First-principles data

cadmoselite (CdSe), C_Se, growth conditions chosen to minimise the dopant's formation energy, chemical potentials of 0 eV (C) and -1.45 eV (Se) referenced to the elements by r²SCAN+rVV10 with HSE06 band edges (remark: not checked against measurements) → ΔE_f(q = +3) with the Fermi energy at the VBM 4.49 eV, ΔE_f(q = +2) with the Fermi energy at the VBM 4.50 eV, ΔE_f(q = +1) with the Fermi energy at the VBM 4.88 eV, ΔE_f(q = 0) with the Fermi energy at the VBM 5.01 eV, ΔE_f(q = -1) with the Fermi energy at the VBM 5.71 eV, ΔE_f(q = -2) with the Fermi energy at the VBM 7.22 eV
α-GeSe [Pnma], interstitial Ni, in the growth that favours it most, with chemical potentials relative to the elements of -0.59 eV for Ni by r²SCAN+rVV10 with HSE06 band edges (remark: a lower state may be missing; the defect may not keep this charge in a larger cell; not checked against measurements) → ΔE_f(q = +3) with the Fermi energy at the VBM 1.07 eV
cubic ordered InAs0.25P0.75 [P-43m], Cu_i, ordered alloy, under the most favorable growth conditions for the defect, Δμ_Cu = 0 eV relative to the elemental phase by r²SCAN+rVV10 with HSE06 band edges (remark: a lower state may be missing; not checked against measurements) → ΔE_f(q = +1) with the Fermi energy at the VBM 0.39 eV, midgap formation energy 0.96 eV
CuAu-ordered GaAlAs2 [P-4m2], Gd on Ga's site, an ordered alloy, in the growth that favours it most, with chemical potentials relative to the elements of -3.61 eV for Gd and -0.9 eV for Ga by r²SCAN with HSE06 band edges (remark: the guest's 4f shell is frozen; not checked against measurements) → ΔE_f(q = 0) with the Fermi energy at the VBM 2.22 eV, midgap formation energy 2.22 eV
tausonite (SrTiO3), Ta_i, at the chemical-potential limit giving the lowest formation energy, Δμ(Ta) = 0 eV (elemental reference) by r²SCAN with HSE06 band edges + a polaron self-interaction correction (remark: a lower state may be missing; not checked against measurements) → ΔE_f(q = +4) with the Fermi energy at the VBM -6.68 eV
α-quartz SiO2 [P3221], interstitial N, with the pure elements as reservoirs by HSE06 (remark: a lower state may be missing; not checked against measurements) → ΔE_f(q = -1) with the Fermi energy at the VBM 9.43 eV, ΔE_f(q = -3) with the Fermi energy at the VBM 22.00 eV
α-Al2O3 [R-3c], interstitial Au, in the growth that favours it most, with chemical potentials relative to the elements of 0 eV for Au by r²SCAN with HSE06 band edges (remark: a lower state may be missing; not checked against measurements) → ΔE_f(q = 0) with the Fermi energy at the VBM 13.06 eV, ΔE_f(q = -1) with the Fermi energy at the VBM 18.52 eV
LiNbO3-type LiTaO3, Mg_i, at the chemical-potential limit giving the lowest formation energy, Δμ(Mg) = -1.58 eV (elemental reference) by r²SCAN with HSE06 band edges (remark: a lower state may be missing; not checked against measurements) → ΔE_f(q = +1) with the Fermi energy at the VBM -2.70 eV
B3 AlP, Ti_Al, growth conditions chosen to minimise the dopant's formation energy, chemical potentials of -1.31 eV (Ti) and -0.16 eV (Al) referenced to the elements by r²SCAN with HSE06 band edges (remark: not checked against measurements) → ΔE_f(q = +1) with the Fermi energy at the VBM 0.71 eV, ΔE_f(q = 0) with the Fermi energy at the VBM 2.03 eV, ΔE_f(q = -1) with the Fermi energy at the VBM 4.22 eV, midgap formation energy 1.85 eV
B-Ta2O5, Ge_Ta, growth conditions chosen to minimise the dopant's formation energy, chemical potentials of -3.25 eV (Ge) and -8.07 eV (Ta) referenced to the elements by r²SCAN with HSE06 band edges (remark: not checked against measurements) → ΔE_f(q = +1) with the Fermi energy at the VBM 1.89 eV, ΔE_f(q = 0) with the Fermi energy at the VBM 2.44 eV, ΔE_f(q = -1) with the Fermi energy at the VBM 3.48 eV, ΔE_f(q = -3) with the Fermi energy at the VBM 12.30 eV, midgap formation energy 1.11 eV
HfO2 [Pca21], interstitial N, in the growth that favours it most, with chemical potentials relative to the elements of -1.03 eV for N by r²SCAN with HSE06 band edges (remark: a lower state may be missing; not checked against measurements) → ΔE_f(q = +3) with the Fermi energy at the VBM 1.21 eV, ΔE_f(q = +2) with the Fermi energy at the VBM 2.40 eV, ΔE_f(q = +1) with the Fermi energy at the VBM 3.69 eV, ΔE_f(q = 0) with the Fermi energy at the VBM 5.71 eV, ΔE_f(q = -1) with the Fermi energy at the VBM 8.36 eV, ΔE_f(q = -2) with the Fermi energy at the VBM 12.25 eV
YAG (Y3Al5O12) [Ia-3d], La_Y, growth conditions chosen to minimise the dopant's formation energy, chemical potentials of -8.14 eV (La) and -8.43 eV (Y) referenced to the elements by r²SCAN with HSE06 band edges (remark: the defect may not keep this charge in a larger cell; not checked against measurements) → ΔE_f(q = -2) with the Fermi energy at the VBM 13.99 eV
AlSb, P_Al, growth conditions chosen to minimise the dopant's formation energy, chemical potentials of -0.98 eV (P) and -0.48 eV (Al) referenced to the elements by r²SCAN+rVV10 with HSE06 band edges (remark: an unsure finite-size correction; not checked against measurements) → ΔE_f(q = -4) with the Fermi energy at the VBM 10.20 eV
ZnInGaO4 [R3m], Sn on Ga's site, in the growth that favours it most, with chemical potentials relative to the elements of 0 eV for Sn and -1.2 eV for Ga by r²SCAN with HSE06 band edges + a hydrogenic model with r²SCAN's band mass (remark: not checked against measurements) → ΔE_f(q = 0) with the Fermi energy at the VBM 0.79 eV
4H-SiC, Pb_C, substitutional 2b site bonded to 4 Si, mean bond length at the site 1.88 Å, chemical-potential limit that minimises the formation energy, μ_Pb − μ_Pb(elemental) = 0 eV, μ_C − μ_C(elemental) = -0.59 eV by r²SCAN with HSE06 band edges (remark: not converged with the cell's size; not checked against measurements) → ΔE_f(q = +2) with the Fermi energy at the VBM 7.24 eV, ΔE_f(q = +1) with the Fermi energy at the VBM 7.99 eV, ΔE_f(q = 0) with the Fermi energy at the VBM 9.27 eV, midgap formation energy 9.27 eV
Zn2SnO4 [P4122], Bi on Zn's site, on the 4c site with 4 O neighbours at a mean 1.99 Å, in the growth that favours it most, with chemical potentials relative to the elements of 0 eV for Bi and -1.03 eV for Zn by r²SCAN with HSE06 band edges (remark: not converged with the cell's size; an unsure finite-size correction; not checked against measurements) → ΔE_f(q = +3) with the Fermi energy at the VBM -2.62 eV